Simulation summary

crystal	space group	theory	result
AlNbP2O12S	Cc	DFT-r2SCAN	effective mass of electrons along the crystallographic c axis 2.4 m₀; me* along b 3.0 m₀
CsCeTeCl2	Cmcm	r²SCAN+rVV10	electron effective mass along a 0.39 m₀; effective mass of electrons along the crystallographic c axis 0.40 m₀